[MS0] PdSnF6 (space group R-3m): conduction-band effective mass = 0.59 m₀
[r²SCAN] NaGaSSe (space group I212121): conduction-band effective mass = 0.27 m₀
[HISS] MnHfBr6 (space group R-3): conduction-band effective mass = 1.01 m₀
[HSE] LiAgGa2Se4 (space group I-4): conduction-band effective mass = 0.18 m₀
[r2SCAN+rVV10] Mn3HgTe4 (space group R3m) (remark: not the ground state): conduction-band effective mass = 0.06 m₀
[r2SCAN+D4] CaBeSi2N4 (space group I-4): conduction-band effective mass = 0.79 m₀
[r²SCAN] ordered Mg0.5Zn0.5CN2 (space group R-3m), superlattice with a 1 + 1 repeat: conduction-band effective mass = 0.84 m₀
[TASK] InGa3Al2P6 (space group Pmm2) (remark: doubtful): conduction-band effective mass = 0.31 m₀
[r²SCAN] GaAuO3 (space group Cmmm) (remark: doubtful): conduction-band effective mass = 1.74 m₀
[r2SCAN+rVV10] CaPbSO6 (space group P312): conduction-band effective mass = 0.44 m₀
[HISS] ordered Sn0.25Ge0.5Si0.25Te2 (space group P-4) (remark: doubtful: it relaxed to a cell whose proportions differ from the given one's by over 8%): conduction-band effective mass = 0.50 m₀
[HSE] KSnAlF6 (space group P1) (remark: doubtful): conduction-band effective mass = 0.72 m₀
[HSE] Ga5AlSb6 (space group P31m): conduction-band effective mass = 0.07 m₀
[r²SCAN] InGaAlP3 (space group C222_1): conduction-band effective mass = 0.36 m₀
[r2SCAN+D3(BJ)] Na2AgRhCl6 (space group R3) (remark: doubtful): conduction-band effective mass = 3.97 m₀
[LDA] ordered Mg0.5Cd0.5Se0.5S0.5 (space group Cc): conduction-band effective mass = 0.15 m₀